Compound; Functional; Remark; Result
Ta2C (0001)/YBO3 (100) interface; r²SCAN+rVV10 with HSE06 band edges; this method failed a lab check: a barrier's change between two metals on one substrate; "electron injection barrier 2.29 eV; hole injection barrier 4.82 eV"
film of AlP (110) on ZnSe (110); r²SCAN+rVV10 with dielectric-dependent hybrid r²SCAN band edges; -; valence band offset ΔEv (positive if lower in ZnSe) -0.06 eV
film of ZnSnP2 (110) on MgSiAs2 (110); HSE06; this method missed its lab check; "valence band offset ΔEv (positive if lower in MgSiAs2) 0.19 eV; conduction band offset ΔEc (positive if lower in MgSiAs2) 0.15 eV"
largely disordered LaW on amorphous Al2O3 with 4.5 O/nm² between them; r²SCAN with HSE06 band edges; "a learned potential made the glass; doubtful"; hole injection barrier 5.416 eV
Al0.1875Ga0.8125N/Al0.875Ga0.125N on AlN(0001); HSE06 + SOC; -; "conduction band offset ΔEc (positive if lower in Al0.1875Ga0.8125N) 0.945 eV; calculated Eg(Al0.1875Ga0.8125N) 3.693 eV; calculated Eg(Al0.875Ga0.125N) 5.327 eV"
Pd3Sn/Si (110) interface; r²SCAN with HSE06 band edges; this method failed its lab check; "electron injection barrier 0.58 eV; hole injection barrier 0.54 eV"
Zn0.1875Mg0.8125Se0.6875Te0.3125/Cd0.9375Mg0.0625S0.0625Se0.9375 on Hg0.6875Zn0.3125Se(001); HSE06 + SOC; -; "conduction band offset ΔEc (positive if lower in Zn0.1875Mg0.8125Se0.6875Te0.3125) -1.184 eV; valence band offset ΔEv (positive if lower in Cd0.9375Mg0.0625S0.0625Se0.9375) 0.055 eV; calculated Eg(Zn0.1875Mg0.8125Se0.6875Te0.3125) 2.641 eV; calculated Eg(Cd0.9375Mg0.0625S0.0625Se0.9375) 1.512 eV"
a-SiO2/largely crystalline HfO2 with a layer of (Be,V)Ox, Be:V = 50:50, at 10.9×10¹⁴ cations/cm²; r²SCAN; "a learned potential made the glass; this method failed its lab check"; "Vth shift -0.042 V; added thickness 3.527 Å; ΔE per cation vs. crystalline oxide 0.162 eV"
P-4m2 InGaP2(112) [zincblende (110)] on P31c Si3N4(10-10); r²SCAN+rVV10 with HSE06 band edges; -; "valence band offset ΔEv (positive if lower in Si3N4) 1.63 eV; conduction band offset ΔEc (positive if lower in Si3N4) -2.73 eV"
Pd2Si on 3C-SiC(110); r²SCAN with HSE06 band edges; this method failed its lab check; "electron injection barrier 0.47 eV; hole injection barrier 1.75 eV"
Al0.8125In0.1875Sb/InSb0.25As0.75 on InP0.4375Sb0.5625(001); HSE06 + SOC; a layer has next to no gap; "conduction band offset ΔEc (positive if lower in Al0.8125In0.1875Sb) -1.457 eV; valence band offset ΔEv (positive if lower in InSb0.25As0.75) -0.010 eV; calculated Eg(In0.1875Al0.8125Sb) 1.459 eV; calculated Eg(InAs0.75Sb0.25) -0.009 eV"
film of AlGaAs2 (112) [zincblende (110)] on InGaAs2 (112) [zincblende (110)], coincidence cell 2; r²SCAN+rVV10 with HSE06 band edges; not checked against measurements; "valence band offset ΔEv (positive if lower in InGaAs2) -0.42 eV; conduction band offset ΔEc (positive if lower in InGaAs2) 0.77 eV"